crystal & symmetry & system & theory & remark & result \\
\hline
Ag1 Ca1 Ge1 Ni1 & P4/nmm & (1 0 0)-oriented surface, 7.9 Å film & r²SCAN & - & average nearest-neighbor distance ⟨d$_{NN}$⟩ 2.560 Å; slab thickness d between the centres of the outermost atoms 5.937 Å; shortest interatomic distance 2.291 Å \\
C3 Mo1 N1 Ti3 & R3m & (11$\bar{2}$0)-oriented surface, 4.5 Å film & HSE & doubtful: it includes the strain energy of another functional's geometry & E$_{surf}$ 3.47 J m⁻² \\
In1 Pt9 Zn2 & P4/mmm & - & r²SCAN & - & lattice parameter along the a axis 3.933 Å; c 11.83 Å \\
Cd2 Hg4 Te7 Zn1 & Cm & antimony dopant on a tellurium site (site 4 of 7), 1 in 21 & r²SCAN & - & substitution energy 1.62 eV \\
Ge5 Te6 & C2/m & (1 1 0)-oriented surface, 5.8 Å film & GGA-PBEsol & - & E$_{surf}$ 0.25 J m⁻² \\
ordered GaP$_{0.2}$Sb$_{0.8}$ & Imm2 & (1 0 0)-oriented surface, 8.5 Å film & GGA-PBEsol & - & calculated min. direct gap 0.690 eV \\
C1 Ge1 Si6 & R3m & (11$\bar{2}$0)-oriented surface, 9.2 Å film & HSE & doubtful & EA 4.90 eV \\
Fe2 Ga1 Mn1 & Immm & - & HSE & doubtful: it includes the strain energy of another functional's geometry & formation energy from the elements -0.02 eV per atom \\